First-principles data

Formula & Method & net Bader charge of the adsorbate [e] & Adsorption-induced work function shift Δφ for a surface area of 1.02 nm² per adsorbate [eV] & Highest harmonic vibrational frequency of the adsorbate [cm^-1] \\
\hline
CCHO/Ru(0001) & rev-vdW-DF2 & -0.89 & -0.05 & 2996 \\